First-principles data

When FeNb₂Ta₃ (Cmmm) ((001)-layered antiferromagnetic order) is calculated with HSE, the net magnetic moment μ is 0.00 Bohr magnetons per atom.
When Ag₂Ni₂Sn₃ (Amm2) is calculated with r²SCAN (remark: without LO-TO splitting), the top zone-centre optical mode is 204 cm-1.
We ran GGA-PBEsol on Ag₄Co₃Cu (P2/m) (biaxial ε∥ = +1%, (001) plane) and found that its lattice parameter a is 4.781 Å, its b-axis length is 2.675 Å, its unit cell dimension c is 8.747 Å, its density is 9.989 g/cm^3, its avg. NN distance rNN is 2.571 Å and its shortest bond length from Co to its first coordination sphere is 2.457 Å.
We ran r²SCAN on Co₆Si₆Zr (P6/mmm) (under +2.25% shear between [11̄00] and [0001]) and found that its avg. NN distance rNN is 2.334 Å, its shortest bond length from Zr to its first coordination sphere is 2.572 Å and its longest center-to-vertex distance in the Zr coordination polyhedron is 3.103 Å.
When PdPt₂Se₆ (P3̄1m) (P3̄1m atomic arrangement with 67% mixed pairs) is calculated with TPSS, the electronic density of states near the Fermi level (within about 0.4 eV) is 0.300 states/eV per atom.
We ran rev-vdW-DF2+SOC on Pt₂SSe₅Zr (P3m1) (at the lattice parameters of VPt₂SSe₅) and found that its theoretical energy gap is 0.00 eV.
We ran r²SCAN on AlCl₄Ga₃S₄ (Cm) and found that its electron effective mass m* is 0.45 mₑ.
We ran MS2 on rock-salt yttrium mononitride (Fm3̄m) (+1.5% [001] uniaxial strain, lateral dimensions fixed) and found that its theoretical energy gap is 0.38 eV. When unstrained YN (Fm-3m) is measured, the band gap is 1.5 eV.
When MgCu3 (Pmmn) is calculated with GGA-PBEsol, the electronic density of states near the Fermi level (within about 0.2 eV) is 0.285 states/eV per atom.
When F₆IrY (R3̄) is calculated with LC-ωPBE, the average volume per atom is 16.9 Å3/atom.
When chalcopyrite CuAlSe2 (I-42d) (+1.5% biaxial strain in the (100) plane) is calculated with GLLB-SC, the electron effective mass m* is 0.15 mₑ.
We ran HSE on silver aluminum disulfide (Pna2₁) (uniaxial [001] strain of +1.5%) and found that its lattice parameter a is 6.599 Å, its b-axis length is 7.992 Å, its unit cell dimension c is 6.556 Å, its density is 3.823 g/cm^3, its avg. NN distance rNN is 2.332 Å and its shortest bond length from Ag to its first coordination sphere is 2.561 Å. In experiments on unstrained AgAlS2 (chalcopyrite, I-42d), the density is 3.94 g/cm³.
We ran MACE-MPA-0 (machine-learned potential) on MgPbSn₂Te₄ (Cmmm) (remark: without LO-TO splitting) and found that its top zone-centre optical mode is 163 cm-1.
When Ag₄GeS₆Si (Cm) (at a pressure of 8 GPa) is calculated with SOGGA, the theoretical smallest valence-to-conduction band gap at the same k-point is 0.891 eV.
We ran r²SCAN on Cu₂FePd (I4̄m2) and found that its average volume per atom is 12.7 Å3/atom.
We ran GW (G₀W₀@r²SCAN) on Sn3TiSSe7 (Cm) and found that its theoretical energy gap is 0.55 eV.
We ran HSE on FeIO (P2/c) and found that its theoretical energy gap is 1.37 eV.
We ran GGA-PBEsol on AgAu₃In₃Sn₂ (C222₁) and found that its E_form is -0.18 eV atom⁻¹.
When CdGa₂S₂Se₂ (P1) (at the lattice parameters of MnGa₂S₂Se₂) is calculated with LC-ωPBE, the Debye temperature derived from elastic moduli is 268.8 K.
We ran HSE12s on Al₃InN₂P₂ (P3m1) (at the lattice parameters of GaAl₃N₂P₂) and found that its theoretical smallest valence-to-conduction band gap at the same k-point is 0.493 eV.
When B₂Ni₃Pt₂ (C2/m) is calculated with OFR2, the electronic density of states near the Fermi level (within about 0.2 eV) is 0.487 states/eV per atom.
When BaBiFSe₂ (P4/nmm) is calculated with SevenNet-0 (machine-learned potential), the lowest optical phonon frequency at Γ (imaginary shown as negative) is -35.41 cm-1.
We ran r²SCAN+rVV10 on NiSr₃ (P6₃22) (remark: doubtful: the average over energy may be far from the value at the Fermi level itself, and can even change the other way) and found that its electronic density of states near the Fermi level (within about 0.2 eV) is 0.543 states/eV per atom.
We ran MS-B86bl on Co5Ru4Ni (P3m1) and found that its net magnetic moment μ is 0.80 Bohr magnetons per atom.